Calculated properties

A pair made of B on the In site and H at an interstitial site in cubic InP in F-43m (charge -1, atom: B with 1 H at 1.21 Å and 3 P at 2.05 Å, part of the defect) was studied in HSE06 ΔSCF on r2SCAN geometries (remark: such values missed their lab check, which had only other elements; one k-point can split like atoms by about 0.3 eV), where its ΔEB(B 1s) relative to B_In (q = 0) equals -1.26 eV.
S on N's site next to S on N's site in BN in F-43m (charge 0, atom: B with 2 N at 1.49 to 1.51 Å, 1 B at 1.64 Å and 2 S at 1.73 to 2.23 Å, 1.7 Å from the defect) was studied in r2SCAN ΔSCF (remark: such values missed their lab check, which had only other elements), where its B 1s core-level shift relative to the perfect crystal equals -2.58 eV, its initial-state B 1s binding-energy shift with respect to the pristine crystal equals -1.85 eV and its screening contribution to the B 1s binding-energy shift with respect to the pristine crystal equals -0.73 eV.